DFT results

We ran r²SCAN on Cu₃SiTe₄ (I-42m, #121) and found that its atomic volume is 25.6 Å³ per atom.

When MgAl₂GeN₄ (I-42m, #121) is calculated with r²SCAN, the r2SCAN Boltzmann-transport lattice thermal conductivity κl along the best-conducting direction at 300 K is 93.66 W/m·K and the r2SCAN isotope effect P = (κ_pure − κ_nat)/κ_nat on the lattice thermal conductivity at 300 K is 13.3 %.

When AsN₉ (P2₁/c, #14) is calculated with r²SCAN, the Debye velocity vD is 1.73 km s⁻¹, the longitudinal sound velocity along the fastest direction is 3.15 km s⁻¹, the min. single-crystal sound speed (all directions) is 1.18 km s⁻¹, the polycrystalline specific acoustic impedance ρv_L is 6.0 MRayl and the minimum lattice thermal conductivity at 300 K (Cahill model) is 0.52 W/m·K.

When Mg₄Pd₃Cu (R-3m, #166) is calculated with r²SCAN, the formation energy from the elements is -0.55 eV atom⁻¹.

We ran r²SCAN on MgB (R-3m, #166) and found that its formation energy from the elements is -0.14 eV atom⁻¹.

We ran Boltzmann equation in r²SCAN+rVV10 on VS₃ (P2₁/m, #11) (remark: without scattering by spins) and found that its κL,max/κL,min at 300 K (r2SCAN, BTE) is 10.54, its lattice thermal conductivity along the least conductive direction at 300 K (BTE, r2SCAN) is 1.25 W/m·K and its isotropically averaged lattice contribution to the thermal conductivity at 300 K (vdW-corrected r2SCAN) is 7.9 W/m·K.

We ran Meep, on r²SCAN on Sc₁₂Ni₆Al (Im-3, #204) and found that its contrast of the reticle's dense line/space pattern is 93.5 % and its mask's best-focus shift between two pitches is 12.6 nm.

When Sc₂BC₂ (I4/mmm, #139) is calculated with r²SCAN, the formation energy from the elements is -0.70 eV atom⁻¹.